a-In–Ga–Zn–O with cation ratio In:Ga:Zn = 3:1:1, O atom (neighbours Ga at 1.84 Å (which has 4 O), Ga at 1.86 Å (4 O), In at 2.13 Å (5 O); 2.41 Å from the defect) at an O vacancy (charge +2; the missing O was bonded to 2 In and 1 Ga; nearest metals Ga at 2.1 Å, In at 2.2 Å, In at 2.3 Å, In at 3.1 Å and Zn at 3.4 Å) by r2SCAN meta-GGA (remark: not checked against measurements; a learned potential made the glass; without the cell's charged background, about 0.2 eV higher per unit of positive charge; with the core hole its sign may differ) => initial-state O 1s binding-energy shift (relative to its element's mean in the defect-free film) 0.34 eV, initial-state O 1s binding-energy shift (relative to the same atom without the defect) 0.68 eV
a-In–Ga–Zn–O with cation ratio In:Ga:Zn = 1:2:1, O atom (bonded to 2 In, 1 Ga and 1 Zn; to 1 In, 1 Ga and 1 Zn without the defect; 2.86 Å from the defect) at interstitial H (charge -1; as a hydroxyl; nearest metals Zn at 2.3 Å, Zn at 2.4 Å, Zn at 2.6 Å, Ga at 2.8 Å and Ga at 3.5 Å) by r2SCAN meta-GGA (remark: not checked against measurements; a learned potential made the glass; metals trap two of the electrons, and in HSE06 such forms are almost never as stable as charge +1; includes a lasting rearrangement of the glass; without the cell's charged background, about 0.2 eV higher per unit of positive charge; with the core hole its sign may differ) => initial-state O 1s binding-energy shift (relative to its element's mean in the defect-free film) -0.28 eV, initial-state O 1s binding-energy shift (relative to the same atom without the defect) -0.04 eV
gallium zinc oxide (amorphous, 5 Ga per 1 Zn), O atom (bonded to 2 Ga and 1 Zn; 3.59 Å from the defect) at interstitial H (charge +1; as a hydroxyl; nearest metals Ga at 2.5 Å, Ga at 2.5 Å, Ga at 2.8 Å, Zn at 3.1 Å and Zn at 3.3 Å) by r2SCAN meta-GGA (remark: not checked against measurements; a learned potential made the glass; without the cell's charged background, about 0.2 eV higher per unit of positive charge; with the core hole its sign may differ) => initial-state O 1s binding-energy shift (relative to its element's mean in the defect-free film) 0.07 eV, initial-state O 1s binding-energy shift (relative to the same atom without the defect) 0.16 eV
amorphous In-Ga-Zn oxide (In:Ga:Zn = 2:1:2), O atom (bonded to 2 In and 2 Zn; 3.40 Å from the defect) at an O vacancy holding two H (charge +2; as one H on metal and a hydroxyl; the missing O was bonded to 3 In and 1 Zn; nearest metals Zn at 1.9 Å, In at 2.1 Å, In at 2.2 Å, Ga at 3.7 Å and In at 3.8 Å) by r2SCAN meta-GGA (remark: not checked against measurements; a learned potential made the glass; without the cell's charged background, about 0.2 eV higher per unit of positive charge; with the core hole its sign may differ) => initial-state O 1s binding-energy shift (relative to its element's mean in the defect-free film) 0.30 eV, initial-state O 1s binding-energy shift (relative to the same atom without the defect) 0.07 eV
indium gallium oxide (amorphous, 1 In per 2 Ga), O atom (bonded to 3 Ga; 3.21 Å from the defect) at an O vacancy holding two H (charge +2; as one H on metal and a hydroxyl; the missing O was bonded to 2 In and 1 Ga; nearest metals Ga at 1.9 Å, In at 2.7 Å, Ga at 3.0 Å, Ga at 3.2 Å and In at 3.4 Å) by r2SCAN meta-GGA (remark: not checked against measurements; a learned potential made the glass; without the cell's charged background, about 0.2 eV higher per unit of positive charge; with the core hole its sign may differ) => initial-state O 1s binding-energy shift (relative to its element's mean in the defect-free film) 0.01 eV, initial-state O 1s binding-energy shift (relative to the same atom without the defect) 0.19 eV
indium gallium oxide (amorphous, 1 In per 5 Ga), O atom (bonded to 1 In and 2 Ga; 3.50 Å from the defect) at interstitial H (charge -1; as H on metal; nearest metals Ga at 1.5 Å, Ga at 3.0 Å, Ga at 3.0 Å, Ga at 3.2 Å and Ga at 3.3 Å) by r2SCAN meta-GGA (remark: not checked against measurements; a learned potential made the glass; usually not the lowest form at this charge; without the cell's charged background, about 0.2 eV higher per unit of positive charge; with the core hole its sign may differ) => initial-state O 1s binding-energy shift (relative to its element's mean in the defect-free film) 0.35 eV, initial-state O 1s binding-energy shift (relative to the same atom without the defect) 0.06 eV
gallium zinc oxide (amorphous, 1 Ga per 5 Zn), O atom (bonded to 4 Zn; 3.21 Å from the defect) at an O vacancy holding one H (charge -1; as H on metal; the missing O was bonded to 1 Ga and 2 Zn; nearest metals Ga at 1.5 Å, Zn at 1.5 Å, Zn at 1.9 Å, Zn at 3.1 Å and Zn at 3.2 Å) by r2SCAN meta-GGA (remark: not checked against measurements; a learned potential made the glass; it may ionize in a larger cell; metals trap two of the electrons, and in HSE06 such forms are almost never as stable as charge +1; without the cell's charged background, about 0.2 eV higher per unit of positive charge; with the core hole its sign may differ) => initial-state O 1s binding-energy shift (relative to its element's mean in the defect-free film) -0.29 eV, initial-state O 1s binding-energy shift (relative to the same atom without the defect) -0.03 eV
a-In–Ga–Zn–O with cation ratio In:Ga:Zn = 2:1:3, O atom (bonded to 1 In, 1 Ga and 2 Zn; 3.04 Å from the defect) at an O vacancy with one H 3.6 Å away (charge -1; as H on metal; the missing O was bonded to 1 In, 2 Ga and 1 Zn; the metals nearest to the vacant site are Ga at 1.3 Å, In at 1.7 Å, Zn at 2.7 Å, Ga at 3.1 Å and Zn at 3.3 Å) by r2SCAN meta-GGA (remark: not checked against measurements; a learned potential made the glass; metals trap two of the electrons, and in HSE06 such forms are almost never as stable as charge +1; without the cell's charged background, about 0.2 eV higher per unit of positive charge; with the core hole its sign may differ) => initial-state O 1s binding-energy shift (relative to its element's mean in the defect-free film) 0.43 eV, initial-state O 1s binding-energy shift (relative to the same atom without the defect) -0.20 eV
amorphous In-Ga oxide (In:Ga = 2:1), O atom (bonded to 2 In and 1 Ga; 3.21 Å from the defect) at an O vacancy holding one H (charge -1; as H on metal; the missing O was bonded to 1 In and 2 Ga; nearest metals Ga at 1.7 Å, Ga at 1.9 Å, In at 1.9 Å, In at 3.2 Å and In at 3.3 Å) by r2SCAN meta-GGA (remark: not checked against measurements; a learned potential made the glass; it may ionize in a larger cell; metals trap two of the electrons, and in HSE06 such forms are almost never as stable as charge +1; without the cell's charged background, about 0.2 eV higher per unit of positive charge; with the core hole its sign may differ) => initial-state O 1s binding-energy shift (relative to its element's mean in the defect-free film) -0.38 eV, initial-state O 1s binding-energy shift (relative to the same atom without the defect) -0.11 eV
a-In–Ga–Zn–O with cation ratio In:Ga:Zn = 5:1:6, O atom (bonded to 2 In and 2 Zn; 3.72 Å from the defect) at an O vacancy (charge +2; the missing O was bonded to 2 In and 1 Ga; nearest metals Ga at 1.8 Å, In at 2.4 Å, In at 2.6 Å, Zn at 3.2 Å and In at 3.5 Å) by r2SCAN meta-GGA (remark: not checked against measurements; a learned potential made the glass; without the cell's charged background, about 0.2 eV higher per unit of positive charge; with the core hole its sign may differ) => initial-state O 1s binding-energy shift (relative to its element's mean in the defect-free film) 0.26 eV, initial-state O 1s binding-energy shift (relative to the same atom without the defect) -0.10 eV
a-In–Ga–Zn–O with cation ratio In:Ga:Zn = 10:1:1, O atom (neighbours In at 2.08 Å (which has 5 O), In at 2.18 Å (5 O), In at 2.27 Å (4 O), In at 2.35 Å (5 O); 2.91 Å from the defect) at an O vacancy holding two H (charge 0; as two H on metals; the missing O was bonded to 2 In and 1 Ga; nearest metals In at 1.8 Å, In at 2.1 Å, Ga at 2.9 Å, In at 3.2 Å and In at 3.5 Å) by r2SCAN meta-GGA (remark: not checked against measurements; a learned potential made the glass; with the core hole its sign may differ) => initial-state O 1s binding-energy shift (relative to its element's mean in the defect-free film) 0.11 eV, initial-state O 1s binding-energy shift (relative to the same atom without the defect) 0.27 eV
indium zinc oxide (amorphous, 1 In per 2 Zn), O atom (bonded to 2 In and 2 Zn; to 1 In and 3 Zn without the defect; 2.56 Å from the defect) at interstitial H (charge +1; as a hydroxyl; nearest metals Zn at 2.3 Å, Zn at 2.4 Å, Zn at 2.5 Å, In at 2.6 Å and Zn at 2.7 Å) by r2SCAN meta-GGA (remark: not checked against measurements; a learned potential made the glass; includes a lasting rearrangement of the glass; without the cell's charged background, about 0.2 eV higher per unit of positive charge; with the core hole its sign may differ) => initial-state O 1s binding-energy shift (relative to its element's mean in the defect-free film) 0.05 eV, initial-state O 1s binding-energy shift (relative to the same atom without the defect) 0.09 eV